Simulation summary

DFT (r2SCAN) gives tetragonal Hf<sub>3</sub>Zr<sub>2</sub>C<sub>2</sub>N<sub>3</sub> in No. 107 an a of 3.250 Å, a c-axis length of 23.00 Å, a ρ<sub>calc</sub> of 10.72 g cm⁻³, a mean nearest-neighbour distance of 2.283 Å and a separation of the closest pair of atoms of 2.251 Å.
DFT (r2SCAN) predicts that tetragonal Pd<sub>2</sub>AuCu<sub>3</sub> in No. 123 has an a of 3.048 Å and a c-axis length of 8.798 Å.